Simulation summary

## CsNa2YBi2 (Pbcm)
DFT (r2SCAN) results
ρ: 4.81 g/cc
decomposition energy (negative if stable): 27 meV/atom
E_coh per atom: 2.64 eV/atom

## MnScTiO5 (Pnma)
r2SCAN+U results
magnetic moment: 0.00 Bohr magnetons per atom

## AlF (aluminum monofluoride) (P4/nmm)
DFT (r2SCAN) results
ρ: 3.20 g/cc
decomposition energy (negative if stable): 810 meV/atom
E_coh per atom: 4.01 eV/atom
density of states at the Fermi energy: 0.16 per eV per atom

## BiRuF7 (I4/m)
r2SCAN+rVV10 results
ρ: 5.62 g/cc
decomposition energy (negative if stable): 118 meV/atom
E_coh per atom: 3.87 eV/atom

## Co7Ni2Al (P2/m)
DFT (r2SCAN) results
formation energy from the elements: -0.07 eV/atom

## BiHg4GaS4 (F-43m)
r2SCAN+rVV10 results
formation energy from the elements: -0.07 eV/atom

## PtAlCrSe4 (P-3m1)
r2SCAN+rVV10 results
formation energy from the elements: -0.72 eV/atom

## PBrO4 (I-4)
diffusion Monte Carlo on cohesion (with LDA's fixed nodes, against r2SCAN) results
ΔE_coh (DMC − DFT): -0.17 eV/atom

## TaAu2 (I4/mmm)
r2SCAN, at 300 K with vibrations results
phonon-corrected volume V at 300 K from the r2SCAN meta-GGA: 17.58 Å3/atom

## Sn2GeAs4 (C2/m)
r2SCAN+rVV10 results
V/N: 26.8 Å3/atom

## MgGe2O5 (P-1), nonmagnetic calculation
r2SCAN+U results
formation energy from the elements: -2.21 eV/atom

## Ta3Mo3C (P4/mmm)
DFT (r2SCAN) results
ρ: 13.39 g/cc
decomposition energy (negative if stable): 47 meV/atom
E_coh per atom: 7.24 eV/atom
density of states at the Fermi energy: 0.45 per eV per atom